Simulation summary

* Al1 B2 N1 Sb2 in No. 156: DFT (LDA) volume 15.4 Å³ per atom
* ordered Ga0.5Sc0.5N in No. 164: r2SCAN+rVV10 (remark: doubtful) hole mass (harmonic mean over directions) 0.911 m_e
* ZnSnBi2 in Pmmn: MACE-MPA-0 (machine-learned potential) energy of formation 0.10 eV per atom
* Hg5 Mg1 S3 Te3 in No. 156: DFT-HSE06 computed band gap 0.00 eV
* Au1 Hf1 Mn1 in No. 107: DFT-PBEsol (remark: not the ground state) density of states within about 0.4 eV of the Fermi level 0.785 states/eV per atom, shear modulus (Hill average) 56.93 GPa, Young's modulus (Hill average) 151.3 GPa, highest zone-centre vibration of the computed cell 206.9 cm⁻¹, largest spin moment on one atom 3.194 μB, Poisson's ratio (Hill average) 0.329
* CrAl3 in I4/mmm: DFT-r2SCAN volume 14.7 Å³ per atom
* Br6 Pd1 Te2 in No. 2: r2SCAN+D3(BJ) bulk modulus 11 GPa
* O7 V2 Y2 in No. 227, (111) plane strained biaxially by +0.75%: DFT-r2SCAN volume 11.5 Å³ per atom
* HoLa2O4Cl in P4/mmm: SCAN+rVV10 volume 17.8 Å³ per atom
* trirutile Ta2VO6, (100) plane strained biaxially by +1%: mBEEF (remark: not the ground state) net moment 0.33 μB per atom
* Hg4 S5 Sn1 in No. 156: PET-OMAD-S (machine-learned potential) energy of formation -0.18 eV per atom
* Bi3 I1 O4 in No. 123: vdW-DF3-opt2 elastic Debye temperature 246.8 K
* Al3 As2 Ga5 P6 in No. 8: DFT-PBEsol volume 20.8 Å³ per atom
* P1 Pt1 Ru1 in No. 216: PET-OMAD-S (machine-learned potential) lowest optical phonon at the zone centre (negative if imaginary) 214.1 cm⁻¹
* Be3 Hg3 Se1 Te5 in No. 156: DFT-PBEsol volume 27.1 Å³ per atom
* Ge5 S2 Se3 Sn1 Te1 in No. 8: DFT-HSE06 computed smallest direct gap 0.259 eV
* Br1 Cl2 Rb1 in No. 166, (0001) plane strained biaxially by -1%: DFT-r2SCAN mean electron mass 1.15 electron masses
* Al3 Cu2 Pt1 in No. 123: SevenNet-0 (machine-learned potential) shear modulus (Hill average) 22.65 GPa, Young's modulus (Hill average) 64.52 GPa, elastic constant C11 146.8 GPa, elastic constant C12 136.1 GPa, elastic constant C13 125.2 GPa, elastic constant C33 232.9 GPa
* Be1 Hg3 S4 in No. 215, at p = 1 GPa: DFT-PBEsol volume 21.8 Å³ per atom
* Hf1 In3 Rh8 in No. 156, in the unit cell of Cd3HfRh8: DFT-HSE06 computed band gap 0.00 eV
* Al5 In1 N6 in No. 156, biaxially strained by -3% in the (0001) plane, cell otherwise fixed: GLLB-SC (remark: doubtful: the differences between the cells may be largely numerical noise or rounding) hole mass (harmonic mean over directions) 0.776 m_e
* Sr4NbSb3O14 in Cm, +2% biaxial strain in the (001) plane: DFT-PBEsol lattice constant a 28.00 Å, lattice constant b 4.034 Å, lattice constant c 5.612 Å, density 5.411 g/cm³, mean distance to the nearest neighbour 2.059 Å, shortest distance from O to its first shell of neighbours 1.896 Å
* Al6 As1 N5 in No. 146: DFT-HSE06 bulk modulus 170 GPa
* anorpiment (As2S3) in P-1, at 1 GPa: HSE06+D3(BJ) mean electron mass 0.68 electron masses